Simulation summary

When unstrained Cs2SnCl6 (vacancy-ordered double perovskite, Fm-3m) is measured, the band gap is 3.9 eV.
Task: estimate the r2SCANh result for vacancy-ordered double perovskite Cs2SnCl6 (-1.2% biaxial strain in the (001) plane).
Answer: calculated minimum direct energy gap 3.898 eV

Task: estimate the r2SCAN+SOC result for HfS2 (P6_3/mmc) (remark: doubtful: it includes the strain energy of another functional's geometry).
Answer: E − E_1T 243.5 meV per atom

Task: estimate the DFT-PBEsol result for BiTiO3 (Pm-3m).
Answer: cell parameter a 3.918 Å, density 8.414 g/cm3, mean distance to the closest neighbouring atom 2.121 Å, shortest bond length from O to its first coordination sphere 1.959 Å and maximum distance from O to its first-shell neighbors 1.959 Å

Task: estimate the DFT (LDA) result for CoCu (P-6m2).
Answer: net magnetization 0.7 μB per atom